DFT results

crystal  theory  equivalent oxide thickness [nm]
three-coordinate F in the HfO2 layer of a HfO2 (4.6 nm)/SiO2 (1.6 nm) gate stack with an interface dipole of +0.2 V  GGA-PBEsol  2.64